DFT results

* Na2H2Te (C2/c, no. 15): PET-OMat-S (machine-learned potential) shear modulus (Hill average) 7.21 GPa, Young's modulus (Hill average) 19.04 GPa, Poisson's ratio (Hill average) 0.320, longitudinal speed of sound in a polycrystal 3.100 km/s, transverse speed of sound in a polycrystal 1.596 km/s, elastic Debye temperature 194.1 K